GaInAlBAs$_4$ (Pm, No. 6) by MS1 => energy of formation -0.2 eV per atom
C2BrNO (P-1) by DFT-LDA (remark: doubtful: it includes the strain energy of another functional's geometry) => energy of formation 0.0 eV per atom
CaLi$_4$N$_2$ (R$\bar{3}$m, No. 166) by DFT-LDA => energy of formation -0.6 eV per atom
ordered InP$_{0.5}$Sb$_{0.5}$ (I$\bar{4}$2d, No. 122) by optB88-vdW => energy of formation -0.1 eV per atom
TiTe4 (P4/mcc) by DFT-LDA => energy of formation -0.4 eV per atom
VCa$_2$I$_6$ (P$\bar{3}$1m, No. 162) by r2SCAN+D3(BJ)-ATM => energy of formation -1.7 eV per atom
LaNiBi2 (P4/nmm) by hybrid DFT (HSE06) => energy of formation -0.7 eV per atom
Cu$_2$BeSiTe$_4$ (I$\bar{4}$, No. 82) by PET-OMat-S (machine-learned potential) => energy of formation -0.2 eV per atom
Pd5GaP (P4/mmm) by SevenNet-0 (machine-learned potential) => energy of formation -0.6 eV per atom
ordered W$_{2.5}$Mo$_{0.5}$Si (P$\bar{4}$m2, No. 115) by OFR2 (remark: doubtful: it includes the strain energy of another functional's geometry) => energy of formation -0.1 eV per atom
Nb$_2$TaSb$_3$ (I4$_1$md, No. 109) by DFT (PBEsol) => energy of formation -0.2 eV per atom
Sn$_2$Sr$_3$O$_7$ (Cmmm, No. 65) by MACE-MPA-0 (machine-learned potential) (remark: doubtful: it relaxed to a cell whose proportions differ from the given one's by over 8%) => energy of formation -2.3 eV per atom
Au$_4$V (C2/m, No. 12) by SevenNet-l3i5 (machine-learned potential) => energy of formation 0.0 eV per atom
CsTlCu2Br3Cl (P1) by SOGGA (remark: doubtful: it includes the strain energy of another functional's geometry) => energy of formation -0.8 eV per atom
Sr2AgZn (Amm2) by PET-OMAD-S (machine-learned potential) => energy of formation -0.2 eV per atom
ordered RbTa$_{0.5}$Nb$_{0.5}$O$_3$ (Amm2, No. 38) by DFT (PBEsol) => energy of formation -2.6 eV per atom